Calculated properties

formula, space group, case, theory, remark, result
MoSn3Te8, "P3m1, No. 156", -, HSE12, doubtful, largest on-site spin moment 2.548 μB
Y4Zn3In, R-3m, +2% biaxial strain in the (11-20) plane, MGGAC, -, average DOS within approximately ±0.2 eV of the Fermi level 0.702 states/eV per atom
CsCl-type iron monosilicide, -, "+1.5% (111) biaxial strain, out-of-plane dimension fixed", LDA, -, total energy per atom referenced to zero strain 7.405 meV per atom; mean in-plane stress σ_∥ (positive = tensile) 8.533 GPa
PbS2Sn, "Amm2, No. 38", "(001) biaxial strain, ε = -1%", HSE, -, calculated E_g (direct) 1.293 eV
Al3Fe2Pt, "P4/mmm, No. 123", +1% strain applied along the [100] axis, HSEsol, -, calculated VBM–CBM gap 0.00 eV
C28H24N2O4Se4, "P-1, No. 2", -, rVV10, -, formation energy from the elements -0.15 eV atom⁻¹
Cl4H2Si2, "P21/c, No. 14", +1.5% strain applied along the [001] axis, HSE06+BSE, -, binding energy of the first direct exciton 1.732 eV; index of refraction n at a wavelength of 589 nm accounting for electron-hole attraction 1.830
ZrNb2Mn, P4/mmm, -, revTPSS, doubtful: it includes the strain energy of another functional's geometry, formation energy from the elements 0.04 eV atom⁻¹
AgFePd2, "P4/mmm, No. 123", -, N12, -, volume 14.6 Å³ per atom
O5Sc2Sr2, "P4/mmm, No. 123", "uniaxially strained by -3% along [100], zero transverse strain", SevenNet-0 (machine-learned potential), -, total energy per atom referenced to zero strain 5.971 meV per atom; tension-positive uniaxial stress -4.245 GPa
AgAlNiTa, "F-43m, No. 216", -, LDA, -, average DOS within approximately ±0.2 eV of the Fermi level 0.597 states/eV per atom; average Fermi velocity 3.032 10⁵ m/s
C6H4ClN3, "P-1, No. 2", -, r2SCAN+D3(BJ), -, formation energy from the elements 0.00 eV atom⁻¹